{"compound": "bare Ta(110)", "system": "surface Ta atom (bonded to 2 H and 10 Ta, and to Si of the adsorbate; 0.1 Å above the adsorbate-free surface's top heavy atom) beside the adsorbed product of the step SiH3* → SiH2* + H* (earlier: SiH4 dissociates at its bond to H), coverage 0.81 per nm²", "method": "RPBE ΔSCF on r2SCAN+rVV10 geometries", "remark": "its lab check passed, but had no case like this; the product may have lower forms", "Ta 4f7/2 core-level binding energy relative to EF (calibrated against one experimental peak) [eV]": 22.31, "Ta 4f7/2 relative binding energy (substrate line set to zero) [eV]": 0.75}
{"compound": "the transition state for diffusion of B into the Si-terminated NiSi2(111) surface", "system": "2.0 B atoms/nm², between its most stable site on the surface and that up to 2.58 Å deep", "method": "rev-vdW-DF2", "remark": "the saddle leads to a state with a displaced host atom", "largest atomic displacement in the host lattice [Å]": 1.43, "deformation energy E_def of the host lattice [eV]": 2.70}
{"compound": "reaction Mo(acac)3(g) + SiH4(g) → Mo(s) + SiH3OC(CH3)(CHC(CH3)(O))(g) + 8/5 CH2CCHCCH(g) + 2 CO2(g) + 43/10 H2(g)", "system": "acac: acetylacetonate", "method": "rev-vdW-DF2", "remark": "this method missed its lab check, putting depositions too far uphill", "ΔE_rxn (electronic) [eV]": 8.55, "free energy of reaction, ΔGr, at 200 °C and a partial pressure of 1 bar for each gas [eV]": 2.61, "free energy of reaction, ΔGr, at 300 °C and a partial pressure of 1 bar for each gas [eV]": 1.58, "free energy of reaction, ΔGr, at 400 °C and a partial pressure of 1 bar for each gas [eV]": 0.54}
{"compound": "Sb in place of one Ti atom 4.2 Å below the Si-terminated C49-TiSi2(021) surface", "system": "axes a < c < b", "method": "rev-vdW-DF2", "remark": "the real surface would probably be partly covered by its own adatoms", "Sb height above the topmost atoms of the clean surface [Å]": -3.83, "displacement Δr of Sb from its nominal lattice site [Å]": 0.43, "shortest Sb–Si distance [Å]": 2.61, "shortest Sb–Ti distance [Å]": 3.08, "Bader net atomic charge Q(Sb) [e]": 0.20, "largest atomic displacement in the host lattice [Å]": 0.32}
{"compound": "cluster of 3 Ti atoms on the bare monoclinic HfO2(-111) surface", "system": "lowest form found, unreacted with the surface", "method": "r2SCAN+rVV10", "remark": "this method missed its lab check; rests on an intact structure that is metastable against reacting with the surface", "energy gain per atom on clustering of isolated adatoms (positive if clustering is favourable) [eV]": 0.74, "reaction energy for cluster(N) → cluster(N−1) + isolated adatom, all adsorbed [eV]": 1.38}
{"compound": "Si0.5Ge0.5(100)-(2×1), with one H on each dimer atom, then modified (H replaced by F: 4.9 per nm²)", "system": "recoil ejection of SiF2 from the surface, kick along the outward normal to the group SiF2 as a whole, which has 2 Si-Si bonds to the surface and whose Si lies 3.01 Å below the highest atom, 1.22 nm² cell at 0 K, one trajectory after a recoil of 5.502 eV", "method": "r2SCAN molecular dynamics", "height gain of the SiF2 after 13.3 fs [Å]": 0.52, "height gain of the SiF2 after 28.3 fs [Å]": 1.02, "height gain of the SiF2 after 47.8 fs [Å]": 1.51, "height gain of the SiF2 after 89.8 fs [Å]": 2.01, "height gain of the SiF2 after 269.8 fs [Å]": 2.50, "height gain of the SiF2 after 383.8 fs [Å]": 3.01}
{"compound": "alpha-Ga2O3", "space_group": "R-3c", "system": "Be on Ga's site", "method": "DD-RSH-CAM", "remark": "a charge may not be stable; this method missed its lab check on levels", "FWHM at 300 K of the luminescence from electron capture by a centre of charge 0 [eV]": 0.75}
{"compound": "glassy GeSe", "system": "one N2 molecule, at one cell's lowest site, centred 3.34 Å from the nearest atom of the undisturbed glass, closest contact N to Ge 3.35 Å, at rest", "method": "r2SCAN+rVV10", "remark": "a learned potential made the glass", "net charge of the molecule from Bader analysis [e]": -0.05, "guest molecule bond length [Å]": 1.113, "maximum host-atom displacement [Å]": 0.19, "host strain energy [eV]": 0.02}
{"compound": "perovskite BaTiO3/BaSnO3 (111) superlattice", "system": "3 and 1 cation planes in turn, stress-free, space group C2, pseudocubic axes a ≤ b ≤ c", "method": "PBEsol on r2SCAN+rVV10 geometries", "remark": "this method missed its lab check", "ε∞ along a": 5.88, "optical dielectric constant along the b axis": 5.74, "ε∞ along c": 5.74}
{"compound": "amorphous In-Zn oxide (In:Zn = 1:1)", "system": "O atom (bonded to 3 In and 1 Zn; 2.95 Å from the defect) at an O vacancy with one H 2.0 Å away (charge -1; as H on metal; the missing O was bonded to 3 In and 1 Zn; the metals nearest to the vacant site are Zn at 1.5 Å, In at 2.0 Å, In at 2.3 Å, In at 2.8 Å and In at 3.0 Å)", "method": "HSE06 on r2SCAN geometries", "remark": "such values missed their lab check; a learned potential made the glass; it may ionize in a larger cell; metals trap two of the electrons, and in HSE06 such forms are almost never as stable as charge +1", "¹⁷O quadrupolar coupling constant C_Q [MHz]": -1.08}
{"compound": "hexagonal SiC (4H, P6₃mc) containing 7.6×10²⁰ In atoms/cm³ in place of 1.56% of the Si atoms", "system": "periodic array of neutral dopants, site beside 4 C (hexagonal), at the undoped r2SCAN lattice, site symmetry 3m, no spin-orbit coupling", "method": "LAK on r2SCAN geometries", "remark": "not checked against measurements; another form is close in energy, and other methods may prefer it; its carriers are neither clearly free nor bound", "net magnetic moment per dopant [μB]": 0.58, "atom-resolved magnetic moment M(In) [μB]": 0.05, "spin moment on the atoms adjacent to In [μB]": 0.15}
{"compound": "vapor-phase conversion of SnHCl and BH3 into SnH2 and BH2Cl by exchange of ligands", "method": "CCSD(T)//ωB97X-D3(BJ)", "remark": "not checked against measurements", "ΔrH(298 K) [kJ/mol]": 36.9}